Computed values

r2SCAN meta-GGA gives cleavage on the (210) plane of Cu in Fm3̄m (fracture between adjacent planes of atoms initially 0.80 Å apart) (remark: not checked against measurements) a relaxed W_sep (1×1 cell, total for the two surfaces) of 3.81 J m⁻², an unrelaxed work of separation (both surfaces combined) of 3.94 J m⁻², a maximum traction under rigid separation of 22.9 GPa, a separation δ at maximum traction of 0.6 Å and an unrelaxed cleavage energy per broken bond of 0.35 eV.

PBEsol ΔSCF on HSE06 geometries predicts that an Al atom (bonded to 4 O at 1.75 to 1.86 Å; 1.1 Å into the amorphous Al2O3 from the interface) in a stack of Al2O3 on cation-terminated In0.5Ga0.5As(001) (remark: atoms' shifts narrowly missed their lab check; one small model of the interface; the alloy is an ordered stand-in; the frozen core made Al's shifts 12% off in test molecules) has an Al 2p XPS peak shift towards higher binding energy from the average position inside the amorphous Al₂O₃ of -0.12 eV, an initial-state Al 2p core-level shift with respect to the average line position inside the a-Al₂O₃ of 0.12 eV and an Al 2p binding-energy shift due to final-state effects (reference: average line inside the amorphous Al₂O₃ film) of -0.24 eV.

RPA+rSE@PBEsol//r2SCAN+rVV10 gives HF adsorbed on 4H-SiC(000-1), with one H on each top C atom (coverage 1.02 per nm², intact) (remark: not checked against measurements) an adsorption energy (negative if bound) of -0.17 eV.

r2SCAN+rVV10 gives polar orthorhombic (Pca21) Hf₀.₅Zr₀.₅O₂ with La on 6.25% of the cation sites and compensating vacancies on 1.56% of the O sites ((111) layer under equibiaxial strain of +1%, one Hf₁₅Zr₁₅La₂O₆₃ special quasi-random cell, domain-wall-free polarization reversal through the tetragonal phase) (remark: this method missed its lab check; the tetragonal structure is no minimum here, so the path may pass by others; real films switch at far lower fields) an ideal coercive field from the steepest point of the switching energy profile, forward of 10.1 MV/cm and an intrinsic E_c from the steepest slope of the path (backward) of 6.5 MV/cm.